First-principles data

Formula; Space group; Case; Method; Result
Cd2SnO4 (dicadmium stannate); C2/m, No. 12; -; HSE06; lowest optical phonon frequency at Γ (imaginary shown as negative) 81.18 1/cm
NbNiPt; C2/c, No. 15; +4.5% biaxial strain in the (001) plane, other dimensions held; PBEsol; lowest optical phonon frequency at Γ (imaginary shown as negative) 77.24 1/cm
K5AgO2Po; P4/mmm, No. 123; -; r²SCAN+D3(BJ)-ATM; "lowest optical phonon frequency at Γ (imaginary shown as negative) 59.88 1/cm; orientationally averaged electronic relative permittivity εr,∞ 3.392; directionally averaged long-wavelength refractive index 1.842"
In3GaSb4; P-4m2; -; PBEsol; lowest optical phonon frequency at Γ (imaginary shown as negative) 34.71 1/cm